Calculated properties

PET-OMat-S (machine-learned potential) gives Ag4Cd3Sc (Im-3m, cubic) a formation energy of -0.07 eV/atom.

DFT (PBEsol) predicts that ordered Zr0.25Hf0.75Si (Pc, monoclinic) has a formation energy of -0.93 eV/atom.